First-principles data

[PBEsol] ordered W0.5Mo0.5GeSi, (100) film, about 8 Å thick (on the ordered crystal's own axes), with Hf for the outermost Ge: work function = 3.25 eV
[PBE] Ta2PdS6 [C2/m, no. 12], sheet, 1 layer: work function = 5.45 eV
[optB86b-vdW] WPb2 [P6222], (0001) surface, 12.7 Å film: work function = 4.31 eV
[PBEsol] VNbC2 (110) surface [P4/mmm, no. 123], 8.7 Å film: work function = 3.95 eV
[r2SCAN] NbAsP [C2/m], (100) surface, 7.9 Å film: work function = 3.82 eV
[PBE+D3(BJ)] 4Hb-TaSe2 [P63/mmc], sheet, 1 layer: work function = 4.62 eV
[PBEsol] CaMn2P2 [P-3m1], (11-20) surface, 7.5 Å film: work function = 3.72 eV
[PBEsol] LiFeP (100) surface [P4/nmm, no. 129], 7.3 Å film (remark: doubtful): work function = 4.29 eV